When F4Tl2Zn (I4/mmm) is calculated with GGA-PBEsol, the volume per atom is 16.5 Å3/atom. When GaMnNiPt (F-43m) (pressurized to 12 GPa) is calculated with GGA-PBEsol, the magnetization M is 1.00 μ_B/atom.